Computed values

## InGaZnO4 quenched into the amorphous state at 270 K ps⁻¹, O atom (bonded to 1 In and 2 Ga; to 1 In, 2 Ga and 1 Zn without the defect; 3.03 Å from the defect) at an O vacancy (charge 0; the missing O was bonded to 2 In and 1 Ga; nearest metals Ga at 1.6 Å, In at 1.7 Å, In at 2.5 Å, In at 3.5 Å and In at 3.5 Å)
HSE06 on r2SCAN geometries results
remark: such values missed their lab check; a learned potential made the glass
¹⁷O C_Q: 3.12 MHz